Simulation summary

Compound; Symmetry; Method; Result
Y₃Bi₂Se; P-3m1, No. 164; r2SCAN+rVV10; net magnetization 0.00 μB per atom
AuInSe₂; Fdd2, No. 43; r2SCAN+rVV10; "density 7.19 g cm⁻³; energy above the convex hull of competing phases 76 meV/atom; cohesive energy 3.31 eV per atom"